Computed values

Si<sub>0.5</sub>Ge<sub>0.5</sub>(100)-(2×1), one H per dimer atom, with 1.6 H per nm² then replaced by Cl, removal of one surface atom as SiCl(g), 1.23 nm² supercell / rev-vdW-DF2//r2SCAN+rVV10 (remark: not checked against measurements; an upper bound; one random arrangement of the alloy) / energy required for removal at the least strongly held site found, any ligands being taken from the surface: 5.14 eV
Cu(100) + 1.0 H/nm² (adsorbed on the bare surface), removal of one surface atom as CuH(g), 1.01 nm² supercell / rev-vdW-DF2//r2SCAN+rVV10 (remark: not checked against measurements; an upper bound) / energy required for removal at the least strongly held site found, any ligands being taken from the surface: 3.60 eV
mixed H/F-terminated Si(111), made from the one-H-per-top-Si-atom surface by replacing 0.9 H per nm² with F, removal of one surface atom as SiF(g), 1.15 nm² supercell / rev-vdW-DF2//r2SCAN+rVV10 (remark: not checked against measurements; an upper bound) / energy required for removal at the least strongly held site found, any ligands being taken from the surface: 5.68 eV
initially clean α-Al<sub>2</sub>O<sub>3</sub>(0001) after 1:2 replacement of oxygen by fluorine (2.9 O nm⁻² replaced), removal of one surface atom as AlF3(g), 1.37 nm² supercell / rev-vdW-DF2//r2SCAN+rVV10 (remark: not checked against measurements; an upper bound) / energy required for removal at the least strongly held site found, any ligands being taken from the surface: 5.26 eV
initially bare amorphous HfO2, after replacing 10.0 O per nm² by 2 F each, removal of one surface atom as HfF4(g), 1.20 nm² cell / rev-vdW-DF2//r2SCAN+rVV10 (remark: not checked against measurements; a rebuilt layer, which a real surface needn't reach; an upper bound; one patch of a glass that a learned potential made; the slab may be too thin) / energy required for removal at the least strongly held site found, any ligands being taken from the surface: 1.79 eV
Al(111) + 4.8 N/nm² (adsorbed on the bare surface), removal of one surface atom as Al(g), 0.83 nm² supercell / RPBE//r2SCAN+rVV10 (remark: not checked against measurements; a rebuilt layer, which a real surface needn't reach; an upper bound) / energy required for removal at the least strongly held site found, any ligands being taken from the surface: 3.63 eV
HBr/AlN(10-10) (3.2 molecules nm⁻² adsorbed on the clean surface), removal of one surface atom as NH3(g), 0.93 nm² supercell / r2SCAN+rVV10 (remark: not checked against measurements; an upper bound) / energy required for removal at the least strongly held site found, any ligands being taken from the surface: 6.00 eV
p(2×2) asymmetric-dimer reconstruction of bare Ge(100), removal of one surface atom as Ge(g), 1.28 nm² supercell / RPBE//r2SCAN+rVV10 (remark: not checked against measurements; an upper bound) / energy required for removal at the least strongly held site found, any ligands being taken from the surface: 4.04 eV
TiN(111), with a full layer of O in the places of the next N, after adsorbing 12.9 Cl per nm², removal of one surface atom as TiCl4(g), 0.93 nm² supercell / RPBE//r2SCAN+rVV10 (remark: not checked against measurements; a rebuilt layer, which a real surface needn't reach; an upper bound) / energy required for removal at the least strongly held site found, any ligands being taken from the surface: -0.83 eV
initially bare amorphous InGaZnO4, after adsorbing 12.0 HCl per nm², removal of one surface atom as GaCl3(g), 1.16 nm² cell / rev-vdW-DF2//r2SCAN+rVV10 (remark: not checked against measurements; a rebuilt layer, which a real surface needn't reach; an upper bound; one patch of a glass that a learned potential made) / energy required for removal at the least strongly held site found, any ligands being taken from the surface: 3.14 eV
Ni(110) + 17.7 H/nm² (adsorbed on the bare surface), removal of one surface atom as Ni(g), 0.68 nm² supercell / RPBE//r2SCAN+rVV10 (remark: not checked against measurements; an upper bound; its electronic state is in doubt) / energy required for removal at the least strongly held site found, any ligands being taken from the surface: 4.36 eV
initially bare Pt(111), after adsorbing 5.0 Cl per nm², removal of one surface atom as Pt(g), 0.80 nm² cell / r2SCAN+rVV10 (remark: not checked against measurements; an upper bound) / energy required for removal at the least strongly held site found, any ligands being taken from the surface: 6.23 eV
Ir(111) + 5.2 Cl/nm² (adsorbed on the bare surface), removal of one surface atom as IrCl3(g), 0.76 nm² supercell / rev-vdW-DF2//r2SCAN+rVV10 (remark: not checked against measurements; an upper bound) / energy required for removal at the least strongly held site found, any ligands being taken from the surface: 7.23 eV
1L MoS<sub>2</sub>, chlorine-for-sulfur substitution, 2.9 atoms/nm², removal of one surface atom as SCl2(g), 1.40 nm² supercell / rev-vdW-DF2//r2SCAN+rVV10 (remark: not checked against measurements; an upper bound) / energy required for removal at the least strongly held site found, any ligands being taken from the surface: 5.95 eV
initially bare InP(110), after adsorbing 5.4 Cl per nm², removal of one surface atom as InCl3(g), 1.47 nm² cell / RPBE//r2SCAN+rVV10 (remark: not checked against measurements; a rebuilt layer, which a real surface needn't reach; an upper bound) / energy required for removal at the least strongly held site found, any ligands being taken from the surface: 1.59 eV
RuAl(110) + 4.0 Br/nm² (adsorbed on the bare surface), removal of one surface atom as AlBr3(g), 1.00 nm² supercell / RPBE//r2SCAN+rVV10 (remark: not checked against measurements; an upper bound; r2SCAN+rVV10's magnetism here may be an artefact) / energy required for removal at the least strongly held site found, any ligands being taken from the surface: 3.70 eV